When the IrBaSbO₆ (11-20) surface (space group P312) (10.6 Å film) is calculated with HISS, the computed band gap is 2.34 eV.

When the (100) surface of BeZn2SSe2 (space group Imm2) (5.7 Å film) is calculated with r2SCAN meta-GGA, the computed band gap is 2.30 eV.